PdBe (Pnma); r²SCAN with the RPA's correction; mean energy of a set of vacancies with the RPA's correction: 1.57 eV
BaAu5 (P6/mmm); r²SCAN with the RPA's correction; mean energy of a set of vacancies with the RPA's correction: 0.78 eV
D022 Ni3Ta (I4/mmm); r²SCAN with the RPA's correction; mean energy of a set of vacancies with the RPA's correction: 1.80 eV
NbRh3 (Pm-3m); r²SCAN with the RPA's correction; mean energy of a set of vacancies with the RPA's correction: 2.92 eV
Ag3Sc (I4/mmm); r²SCAN with the RPA's correction; mean energy of a set of vacancies with the RPA's correction: 1.27 eV
Pt2Ti (Immm); r²SCAN with the RPA's correction; mean energy of a set of vacancies with the RPA's correction: 2.09 eV
L12 Pt3Sc (Pm-3m); r²SCAN with the RPA's correction; mean energy of a set of vacancies with the RPA's correction: 2.11 eV
Au3Mg (I4/mmm); r²SCAN with the RPA's correction; mean energy of a set of vacancies with the RPA's correction: 0.87 eV